1. Ag3PSe4 (Pmn21), -1.5% biaxial strain in the (001) plane: HSE06 (remark: doubtful: this method may have relaxed the cell to another structure than the given one) theoretical band gap 1.36 eV
2. B1 TlCl, +2% biaxial strain in the (110) plane: AM05 theoretical band gap 2.43 eV [expt.: unstrained TlCl (CsCl structure, Pm-3m): band gap 3.25 eV (4.2 K, indirect, X6+ to R6-)]